Simulation summary

La4CrIn (F-43m) | PBE | magnetic moment: 0.36 Bohr magnetons per atom
orthorhombic Ca4Co2O7 (Cmce) | r2SCAN | magnetic moment: 0.00 Bohr magnetons per atom